Computed values

compound	space group	method	heat of formation [eV atom⁻¹]
C₂HgN₂Te₂	#12	rev-vdW-DF2	0.50